First-principles data

At the r²SCAN shifted to the HSE06 gap level, K2MgHgF6 (Fm-3m, no. 225) shows an energy at which direct absorption first reaches 10 per micrometre of 6.66 eV, an α at 589 nm (direct transitions only) of 0.00 per μm and an ideal PCE at 0.5 μm absorber thickness (direct transitions only) of 0.0 %. According to r²SCAN shifted to the HSE06 gap, Ba2CeGeO6 (Fm-3m, no. 225) has an energy at which direct absorption first reaches 10 per micrometre of 4.18 eV, an α at 589 nm (direct transitions only) of 0.00 per μm and an ideal PCE at 0.5 μm absorber thickness (direct transitions only) of 0.0 %. At the r²SCAN shifted to the HSE06 gap level, Na2Ca2F7 (P-4m2, no. 115) shows an energy at which direct absorption first reaches 10 per micrometre of 2.09 eV and an ideal PCE at 0.5 μm absorber thickness (direct transitions only) of 27.0 %. According to r²SCAN shifted to the HSE06 gap + spin-orbit coupling, Rb2CaPbF6 (Fm-3m) has an energy at which direct absorption first reaches 10 per micrometre of 5.77 eV, an α at 589 nm (direct transitions only) of 0.00 per μm and an ideal PCE at 0.5 μm absorber thickness (direct transitions only) of 0.0 %. At the r²SCAN shifted to the HSE06 gap level, Rb2KCrH6 (Fm-3m, no. 225) shows an energy at which direct absorption first reaches 10 per micrometre of 6.16 eV, an α at 589 nm (direct transitions only) of 0.00 per μm and an ideal PCE at 0.5 μm absorber thickness (direct transitions only) of 0.0 %. According to r²SCAN shifted to the HSE06 gap, YSc3O6 (Ia-3, no. 206) has an energy at which direct absorption first reaches 10 per micrometre of 6.46 eV, an α at 589 nm (direct transitions only) of 0.00 per μm and an ideal PCE at 0.5 μm absorber thickness (direct transitions only) of 0.0 %. At the r²SCAN shifted to the HSE06 gap level, Rb6O(PO4)Cl (F-43m, no. 216) shows an energy at which direct absorption first reaches 10 per micrometre of 3.98 eV, an α at 589 nm (direct transitions only) of 0.00 per μm and an ideal PCE at 0.5 μm absorber thickness (direct transitions only) of 3.2 %. According to r²SCAN+U shifted to the HSE06 gap, Rb2ZnCoF6 (Fm-3m, no. 225) has an energy at which direct absorption first reaches 10 per micrometre of 7.36 eV, an α at 589 nm (direct transitions only) of 0.00 per μm and an ideal PCE at 0.5 μm absorber thickness (direct transitions only) of 0.0 %.